Ba2Sc2O5 (space group Ima2), temperature: 300, carriers: electrons, doping: 19 / r²SCAN / AMSET n-type PF_best/PF_worst at 300 K and the optimal doping for the best axis: 1.3 / zT_max (n-type, 300 K, assumed κ_lat): 0.09 / electron deformation potential: 1.9 eV / ion-clamped dielectric constant passed to AMSET: 4.0 / DC dielectric constant specified in the AMSET settings: 18.3 / ħω_po: 59 meV
NaInTe2 (space group Ibam) / HSE / theoretical minimum direct band gap: 1.72 eV / ρ: 5.08 g/cm³
CaZnTeS (space group P3m1), (10-10)-oriented surface / r²SCAN / γ_surf: 0.40 J m-2
TlLaSe2 (space group R-3m) / r²SCAN / G-modulus: 20 GPa / E: 52 GPa